First-principles data

- trigonal MgCdZnSe3 [P3m1], P_Se (next to 1 Cd and 3 Mg), 1/12 substitution: HSE12s (remark: doubtful: a missing or small moment may come from starting with too little spin, or none) computed largest gap near EF 2.119 eV, net spin magnetisation per cell 0.000 Bohr magnetons, highest spin moment of any atom 0.000 Bohr magnetons
- monoclinic ordered In2S1.5Se1.5 [Cm]: HSE06 computed largest gap near EF 1.802 eV, computed ε(lowest unoccupied) − ε(highest occupied) 1.802 eV
- RhPd4Ni4 [I4/mmm], (110) surface, 11.2 Å film: r2SCAN+rVV10 (remark: doubtful) degree of spin polarisation around EF -64.52 %
- wurtzite-stannite MgCu2SiSe4, C_Se (site 3 of 3), 1/16 substitution: r2SCAN+D4 computed largest gap near EF 1.480 eV, computed ε(lowest unoccupied) − ε(highest occupied) 0.046 eV
- orthorhombic RaAg2SnSe4(001) surface [I222], 8.5 Å thick film: HSE06 EA 3.73 eV
- CaNiPN, (100) slab, ≈7-Å-thick layer with the outermost Ca substituted by Pb, indices in the ordered crystal's lattice basis: HSE06 computed band gap Eg 0.00 eV
- MnCu2Ge [Cmcm]: SevenNet-0 (machine-learned potential) polycrystalline transverse sound velocity 1.580 km/s, Debye temperature from elastic wave velocities 227.4 K
- tetragonal B5N2P2As [I-4m2], Se_P, 10% Se doping: HSE06 computed largest gap near EF 0.743 eV, computed ε(lowest unoccupied) − ε(highest occupied) 0.000 eV
- tetragonal SnSi2Ge3 [P-4m2], V_Si^{×} (site 1 of 2), 24-atom simulation cell, with respect to the elemental phases: r2SCAN+rVV10 (remark: doubtful: it includes the strain energy of another functional's geometry) ΔEf 2.89 eV
- monoclinic BaTiS4(001) surface [C2/c], 8.3 Å thick film: r2SCAN+D3(BJ) EA 3.75 eV
- Li2ScMnS4 [P2/m], Cd substituting for Sc, 1 in 4: r2SCAN average DOS within approximately ±0.4 eV of the Fermi level 0.190 states/eV per atom, degree of spin polarisation around EF 96.67 %, net spin magnetisation per cell 15 Bohr magnetons, highest spin moment of any atom 3.776 Bohr magnetons
- trigonal Sn6GeSi5 [P3m1], V_Sn^{×} (site 4 of 6), periodic cell with 36 atoms: r2SCAN (remark: doubtful) net spin magnetisation per cell 0.104 Bohr magnetons, highest spin moment of any atom 0.011 Bohr magnetons